Computed values

Within PBEsol, SrYPt2 (Amm2) is found to have a DOS within ~0.2 eV of EF of 0.468 states/eV per atom, a mean Fermi speed of 4.967 10⁵ m/s, a G_VRH of 29.58 GPa, a Hill Young's modulus EH of 78.28 GPa, a ħω_p (directional average) of 3.998 eV and a direction-averaged ρλ of 18.45 10⁻¹⁶ Ω m².
Within r2SCAN, ZrRhAs (F-43m) is found to have a volumetric mass density of 7.982 g/cm³, an avg. NN distance rNN of 2.629 Å, a cell length a of 6.072 Å and an average distance from the Zr site to its 4 nearest neighbors of 2.629 Å.
Ta2WMo3 (P4/mmm) was studied in PBEsol (remark: without LO-TO splitting), where its highest optical phonon frequency at Γ equals 255 1/cm.
Within G0W0+BSE, MgGaAlO4 (R3m) (lattice fixed to that of MgInAlO4) is found to have a real part of the complex refractive index at 589 nm with excitonic effects of 1.905.
ordered CdGe0.5Si0.5As1.5P0.5 (P1) was studied in r2SCAN, where its directional harmonic mean hole mass ⟨1/mh*⟩⁻¹ equals 0.149 m₀, its maximum zone-centre phonon frequency ω_max of the modelled cell equals 438.7 1/cm and its mixing energy relative to Cd2GeSiP4 and Cd2GeSiAs4 in the I-4 structure equals 2.675 meV/atom.
Ti2CuB2 (P4/mbm) was studied in PBEsol, where its bulk resistivity at room temperature equals 41.0 uOhm cm.
ordered Ga0.5Al0.5Te0.125Se0.875 (P3m1) was studied in r²SCAN+D3(BJ)-ATM, where its formation energy equals -0.71 eV/atom.
Within HSE06, Ag4SnSb (P4/mmm) (+1.5% biaxial strain in the (110) plane) (remark: doubtful: the k-mesh, or the interpolation on it, may be too coarse) is found to have a lowest zone-center optical phonon frequency (negative if imaginary) of 40.26 1/cm.